When a Ge dangling bond (backed by two Ge and one Si) with P in place of the Ge near the interface of SiO2 on relaxed Si0.25Ge0.75(001) (d_int = 0.5 Å (in Si0.25Ge0.75, from interface #2)) is calculated with HISS (remark: one site in one model; shallow levels aren't counted), the charge state with the lowest formation energy at every Fermi level in the Si0.25Ge0.75 gap is 0.00 e.